DFT results

crystal; space group; system; method; result
Ag2RuBr6; -; sheet; HSE12s; "calculated largest Eg near the Fermi energy 0.938 eV; maximum local spin moment 1.715 μ_B"
Ti4Fe3Pd; P4/mmm; -; DFT (PBEsol); "density of states within about 0.4 eV of the Fermi energy 0.900 states/eV per atom; electron spin polarization in an energy window around EF 14.27 %; maximum local spin moment 0.460 μ_B"